{"formula": "AlGa4InN6", "sg": "Pmm2", "xc": "DFT-HSE06", "calculated E_g^dir [eV]": 2.43}
{"formula": "(0001) V2CH surface", "sg": "P-3m1", "xc": "DFT-r2SCAN", "E_vac − E_F [eV]": 4.72}
{"formula": "Ga2GeTe4", "sg": "I4", "xc": "an independent-particle absorption spectrum (r²SCAN+rVV10, shifted to HSE06's gap)", "static birefringence Δn (IPA)": 0.135, "polarization anisotropy of the absorption onset [eV]": 0.32, "static refractive index in the independent-particle approximation": 3.58, "ε_∞ (IPA)": 12.81, "maximum theoretical power conversion efficiency (PCE) of a solar absorber layer 50 nm thick [%]": 12.0, "calculated energy of the absorption threshold above the fundamental gap [eV]": 0.57}
{"formula": "(10-11) WBeN2 surface", "sg": "P63mc", "xc": "DFT-r2SCAN", "remark": "may be polar", "surface energy γ [J/m2]": 2.72}